First-principles data

Calculations on Cd impurity in Cu at 490 °C and −0.8 GPa with DFT-PBEsol (remark: positive pressure is hydrostatic tension) yield a solute-vacancy binding energy of 0.199 eV, an exchange barrier of 0.451 eV and a solute's relaxation volume of 7.89 Å³.
Calculations on monoclinic tetrasodium silicate (Na₄SiO₄) (C2/c) with DFT-r2SCAN yield a density of 2.65 g/cm³, an energy above competing phases of 9 meV/atom and a cohesive energy of 4.53 eV/atom. As measured, Na4SiO4 (hexagonal) has a density of 2.5 g/cm³.
Calculations on Y₂O₃ with a vacant four-coordinated site next to tin and scandium under Δμ(O) = −2 eV conditions with VASP (PBEsol, Makov-Payne) yield a depth of the first electron of 2.60 eV, an optical depth of the first electron of 3.88 eV and a correlation energy U of -0.231 eV.
With HSE (33% exact exchange) defect energies with mass action, we obtain for CuI, doped with 10^15 cm⁻³ Zn, grown at 280 °C with anion share 1 and 10^−3 bar of hydrogen, annealed at 200 °C (remark: hydrogen from H2 or its compound with the anion, whichever gives it the lower chemical potential) a log10 of the holes per cm³ of 20.71 and a log10 of the compensating charge per cm³ of 12.03.
Calculations on Si grown at 1200 °C and doped with Ga to 10^17.1 cm⁻³ with VASP (PBEsol with hybrid band edges) (remark: in holes, at the solubility limit) yield a log10 of the doping limit per cm³ of 20.04.
Calculations on hexagonal Nb₂HSe₄ (0001) (P6̄m2) with DFT-r2SCAN yield a surface energy of 0.0 J/m2.
With DFT-r2SCAN, we obtain for vacancy-ordered double perovskite Rb2TeCl6 (Fm-3m) a net moment of 0.0 μB/atom.
With DFT-r2SCAN, we obtain for cubic ErNi₂Sn (Fm3̄m) an energy of formation of -0.5 eV/atom.
With DFT-HSE06, we obtain for rhombohedral La₃AsS₃ (R3c) a theoretical least direct gap of 1.45 eV.
Calculations on triclinic NbVF₆ (P1̄) with DFT-r2SCAN yield a volume of 14 Å³/atom.
Calculations on CsAc2Ag5Sn (P-6m2) with DFT-r2SCAN yield an energy of formation of -0.3 eV/atom.
With DFT-HSE06, we obtain for cadmium cobaltite spinel a theoretical least direct gap of 3.87 eV.
With DFT-HSE06, we obtain for La2SeS2 (Pnma) a theoretical least direct gap of 1.49 eV.
Calculations on tetragonal Pd₂B (I4/mcm) with DFT-PBE yield an energy of formation of -0.1 eV/atom.
With our DFT code (PBE), we obtain for Pt3Pd/Ir(111), 115 °C, 2000 Pa a lowest exchange energy with the second layer of 0.45 eV, a barrier of O + H of 0.89 eV, a barrier of OH + H of 0.31 eV and a log10 of the cleaning time in seconds of -1.28.
With our DFT code (r2SCAN), we obtain for WSe2, doped with 10^20.7 cm⁻³ Nb, grown at 1100 °C with anion share 0.6 (remark: an upper limit) a log10 of the compensating charge per cm³ of 12.